First-principles data

Formula & Space group & System & Theory & Remark & Result \\
\hline
clean m-HfO2(001) & - & C atom (bonded to 3 H and C) of intact adsorbed EtOH, at a coverage of 0.95/nm² & HSE06 ΔSCF on r2SCAN+rVV10 geometries & not checked against measurements; the surface is metastable, as it has a lower form; at best metastable, as a reacted form is lower & core-level C 1s binding-energy shift (relative to C bonded to 3 H and C in gaseous EtOH) 0.28 eV \\
Ru(0001), with a quarter layer of O in hcp hollows (2×2) & - & C atom (in C7H5O2Ru; bonded to O and Ru, and to 3 Ru of the surface; one of 2 alike) of reacted RuCpEt(CO)2 (split into C7H5O2Ru (on Ru) and C2H5 (on Ru)), coverage 0.99 per nm² & RPBE ΔSCF on r2SCAN+rVV10 geometries & not checked against measurements; other products may be lower & core-level C 1s binding-energy shift (relative to C bonded to O and Ru in gaseous RuCpEt(CO)2, after adding the adsorbate-free surface's work function) -1.82 eV \\
clean RuAl(110) & - & C atom (in CH3S; bonded to 3 H and S) of reacted MeSH (split into CH3S (on Ru) and H (on Ru)), at a coverage of 1.00/nm² & RPBE ΔSCF on r2SCAN+rVV10 geometries & not checked against measurements; other products may be lower & core-level C 1s binding-energy shift (relative to C bonded to 3 H and S in gaseous MeSH, after adding the adsorbate-free surface's work function) -2.52 eV \\
O(2×1)/Mo(110) with threefold-hollow adsorption at θ_O = 0.5 & - & C atom (in C2H6N; bonded to 3 H and N; one of 2 alike) of the adsorbed product of the step SiMe3(NMe2) → SiMe3* + NMe2*, at a coverage of 0.89/nm² & RPBE ΔSCF on r2SCAN+rVV10 geometries & not checked against measurements; the product may have lower forms & C 1s core-level shift vs. C bound to 3 H and N in gas-phase DMATMS after adding the work function of the adsorbate-free surface -1.02 eV \\
bare Cu(111) & - & C atom (in C6H16NSi; bonded to 3 H and C; one of 4 alike) of reacted SiH3(NiPr2) (split into C6H16NSi (on Cu) and H (on Cu)), coverage 1.14 per nm² & RPBE ΔSCF on r2SCAN+rVV10 geometries & not checked against measurements; other products may be lower; the hole is probably overscreened in this small cell; a charge-transfer final state, so the main line may lie higher & C 1s core-level shift relative to C bonded to 3 H and one C in gas-phase SiH3(NiPr2) after adding the work function of the adsorbate-free surface -0.34 eV \\
hydroxylated α-cristobalite SiO2(101) (single silanols, 4.9 OH/nm²) & - & C atom (in C4H10AlO4; bonded to 3 H and Al) of the adsorbed product of the step O-AlMe(OiPr)* + O3 → O-AlMe(OCMe2-OOOH)* (earlier: AlMe2(OiPr) monomer binds at O-H and loses Me as CH4), at a coverage of 0.61/nm² & PBEsol ΔSCF on r2SCAN+rVV10 geometries & not checked against measurements; the product may have lower forms & C 1s core-level shift with respect to C bound to 3 H and Al in gaseous dimethylaluminum isopropoxide -0.62 eV \\
bare (110)-oriented tungsten surface & - & C atom (in C2H6N; bonded to 3 H and N; one of 2 alike) of the adsorbed product of the step SiMe3* → SiMe2* + Me* (earlier: SiMe3(NMe2) dissociates at its bond to NMe2), at a coverage of 0.88/nm² & RPBE ΔSCF on r2SCAN+rVV10 geometries & not checked against measurements; the product may have lower forms & C 1s core-level shift vs. C bound to 3 H and N in gas-phase DMATMS after adding the work function of the adsorbate-free surface -1.08 eV \\
amorphous Al2O3 with a surface OH density of 7.2 nm⁻² & - & C atom (in C3H7Cl2Si; bonded to 2 H and 2 C) of reacted Si(nPr)Cl3 (split into C3H7Cl2Si (on O) and Cl (with no bond to the surface)), at a coverage of 0.90/nm² & r2SCAN ΔSCF on r2SCAN+rVV10 geometries & not checked against measurements; one small patch, and a learned potential made the glass; the surface is metastable, as it has a lower form; other products may be lower & core-level C 1s binding-energy shift (relative to C bonded to 2 H and 2 C in gaseous Si(nPr)Cl3) -0.95 eV; initial-state part of the C 1s shift (relative to C bonded to 2 H and 2 C in gaseous Si(nPr)Cl3) -0.26 eV; final-state (screening) part of the C 1s shift (relative to C bonded to 2 H and 2 C in gaseous Si(nPr)Cl3) -0.69 eV \\
uncovered (100) face of Si0.5Ge0.5, reconstructed into asymmetric dimers with primitive (2×2) periodicity & - & C atom (bonded to 2 C and O) of intact adsorbed hexafluoroacetylacetone (enol), at a coverage of 0.82/nm² & HSE06 ΔSCF on r2SCAN+rVV10 geometries & not checked against measurements; one random arrangement of the alloy; less sure, as electrons probably drifted into a level that the hole pulls down & C 1s core-level shift vs. gas-phase hexafluoroacetylacetone (reference C bonded to O and 2 C, 1.23, 1.43 and 1.54 Å from its non-H neighbours) -3.12 eV \\
Si(100)-(2×1), with one Cl on each dimer atom & - & C atom (in CH3; bonded to 3 H, and to Si of the surface) of reacted AlMe2Cl (split into CH3AlCl2 (with Cl from the slab, with no bond to the surface) and CH3 (on Si)), coverage 0.85 per nm² & r2SCAN ΔSCF on r2SCAN+rVV10 geometries & not checked against measurements; other products may be lower & ΔE_B(C 1s) relative to gaseous Me2AlCl (reference C bound to 3 H and Al) -0.46 eV; initial-state part of the C 1s shift (relative to C bonded to 3 H and Al in gaseous AlMe2Cl) 1.63 eV; final-state (screening) part of the C 1s shift (relative to C bonded to 3 H and Al in gaseous AlMe2Cl) -2.09 eV \\
model 4 of SiO2 on polar 4H-SiC surfaces & - & C atom (bonded to 3 Si at 1.78 to 1.79 Å; 0.0 Å from the defect's centre; 0.9 Å into the 4H-SiC from the interface at the C face (000-1) of 4H-SiC) at a C dangling bond (backed by three Si) (charge -1; 0.9 Å into the 4H-SiC from the interface at the C face (000-1) of 4H-SiC) in a stack & PBEsol ΔSCF on HSE06 geometries & atoms' shifts narrowly missed their lab check; one small model of the interface & C 1s BE shift vs. the same atom without the defect -2.15 eV; initial-state term of ΔE_B(C 1s) relative to the same atom in the defect-free model -1.69 eV; final-state (screening) contribution to the C 1s binding energy shift relative to the same atom in the defect-free structure -0.46 eV \\
beta-Ga2O3 & C2/m & C on O's site, charge -2, on the O site with 4 Ga at 1.87 to 2.07 Å, atom: C with 4 Ga at 1.86 to 1.95 Å, part of the defect & r2SCAN ΔSCF & such values missed their lab check; less sure, as charge may have moved towards the hole & C 1s core-level shift with respect to the carbon interstitial in the +4 charge state -12.04 eV; core-hole screening contribution to the C 1s binding-energy shift with respect to the carbon interstitial with charge +4 -1.26 eV \\
bare Ir(111) & - & C atom (in C6H18N3Si; bonded to 3 H and N; C-N 1.45 Å) of reacted SiH(NMe2)3 (split into C6H18N3Si (on Ir) and H (on Ir)), coverage 0.98 per nm² & r2SCAN ΔSCF on r2SCAN+rVV10 geometries & not checked against measurements; other products may be lower; the hole is probably overscreened in this small cell & C 1s binding energy shift with respect to C bound to 3 H and one N in gaseous tris(dimethylamino)silane after addition of the adsorbate-free substrate's work function 0.12 eV; final-state (screening) part of the C 1s shift (relative to C bonded to 3 H and N in gaseous SiH(NMe2)3, after adding the adsorbate-free surface's work function) -1.60 eV \\
clean NiSi(010) (Pnma setting, b the shortest axis) & - & C atom (in CH3; bonded to 3 H, and to Si of the surface) of reacted AlMe2Cl (split into CH3AlCl (on Ni and Si) and CH3 (on Si)), at a coverage of 0.89/nm² & r2SCAN ΔSCF on r2SCAN+rVV10 geometries & not checked against measurements; the thin slab distorts; the surface is metastable, as it has a lower form; other products may be lower & C 1s CLS (reference: C bonded to 3 H and Al in AlMe2Cl gas, WF of the adsorbate-free surface added) -1.67 eV; initial-state part of the C 1s shift (relative to C bonded to 3 H and Al in gaseous AlMe2Cl, after adding the adsorbate-free surface's work function) 0.74 eV; final-state (screening) part of the C 1s shift (relative to C bonded to 3 H and Al in gaseous AlMe2Cl, after adding the adsorbate-free surface's work function) -2.41 eV \\
clean NiAl(110) & - & C atom (bonded to H, C and S, and to Al of the surface; one of 2 alike) of intact adsorbed thiophene, at a coverage of 1.08/nm² & PBEsol ΔSCF on r2SCAN+rVV10 geometries & not checked against measurements & core-level C 1s binding-energy shift (relative to C bonded to H, C and S in gaseous thiophene, after adding the adsorbate-free surface's work function) -1.97 eV \\
Si3N4(0001) (β phase, NH2: 6.0 nm⁻², NH: 6.0 nm⁻²) & - & C atom (bonded to H, O and 2 C; one of 4 alike) of intact adsorbed Ti(OiPr)4, at a coverage of 0.67/nm² & PBEsol ΔSCF on r2SCAN+rVV10 geometries & not checked against measurements & core-level C 1s binding-energy shift (relative to C bonded to H, O and 2 C in gaseous Ti(OiPr)4) -1.19 eV \\